{"formula": "α-quartz SiO₂", "xc": "LDA", "remark": "doubtful: it includes the strain energy of another functional's geometry", "energy relative to the Pccn structure [meV/atom]": -29.30}